First-principles data

PBEsol run on Ta2Hf5 (I4/mmm) finished: ΔH_f = 0.10 eV per atom
r2SCAN run on WTiO5 (Amm2, no. 38) finished: ΔH_f = -2.62 eV per atom
LDA run on Al2InPAs2 (Cm, no. 8) (remark: doubtful: it includes the strain energy of another functional's geometry) finished: ΔH_f = -0.40 eV per atom
r2SCAN-L run on ZnCu2Ti (Fm-3m, no. 225) finished: ΔH_f = -0.16 eV per atom
vdW-DF-cx run on Ga2Cr5Ti (P-4m2, no. 115) (remark: doubtful: it includes the strain energy of another functional's geometry) finished: ΔH_f = -0.10 eV per atom
SevenNet-0 (machine-learned potential) run on Ag2AcBSe2S2 (C2, no. 5) finished: ΔH_f = -0.79 eV per atom
PET-OMat-S (machine-learned potential) run on AuHfCl6 (P-1, no. 2) (remark: doubtful: it includes the strain energy of another functional's geometry) finished: ΔH_f = -1.35 eV per atom
MACE-MPA-0 (machine-learned potential) run on Pd2CaPSb (I4mm, no. 107) finished: ΔH_f = -0.74 eV per atom
PET-OMat-S (machine-learned potential) run on AlIn7N4P4 (P3m1, no. 156) finished: ΔH_f = 0.02 eV per atom
r2SCAN run on BiSrBaBr (R-3m, no. 166) finished: ΔH_f = -1.71 eV per atom
r2SCAN run on HfTi2Sb (P4/mmm, no. 123) finished: ΔH_f = -0.36 eV per atom
HSE06 run on CdNaCsS2 (I-4m2, no. 119) finished: ΔH_f = -1.06 eV per atom